{"compound": "Ge₃STe₂", "space_group": "No. 8", "method": "HSE", "theoretical electronic band gap [eV]": 0.82}
{"compound": "PH4Br", "space_group": "P4/nmm", "method": "DD-RSH-CAM", "theoretical electronic band gap [eV]": 6.37}
{"compound": "wurtzite InN", "space_group": "No. 186", "system": "+1.5% equibiaxial strain in (0001)", "expt.": "unstrained InN (P63mc): band gap = 0.7 eV (300 K, direct)", "method": "PBE0", "remark": "doubtful: the step to a band edge, which was taken from another method's bands, may not hold here", "theoretical electronic band gap [eV]": 1.10}
{"compound": "3R-CuYO₂", "system": "-2.4% equibiaxial strain in (10-10)", "expt.": "unstrained CuYO2 (phase not stated): optical gap = 3.5 eV", "method": "HSE", "theoretical electronic band gap [eV]": 3.77}
{"compound": "AlGaNb2O8", "space_group": "Cm", "system": "-0.5% uniaxial strain along [001]", "method": "HSE", "theoretical electronic band gap [eV]": 5.05}
{"compound": "Ni₂Nb₅", "space_group": "No. 139", "system": "under an applied pressure of 4 GPa", "method": "HSE", "theoretical electronic band gap [eV]": 0.00}
{"compound": "NaScAs2O7", "space_group": "C2", "system": "+2% biaxial strain in the (001) plane", "method": "PBE0-1/3", "theoretical electronic band gap [eV]": 7.31}
{"compound": "Ti₅S₄Se₆", "space_group": "No. 12", "system": "in the Hf₅S₄Se₆ lattice", "method": "HSE06+D3(BJ)", "theoretical electronic band gap [eV]": 0.84}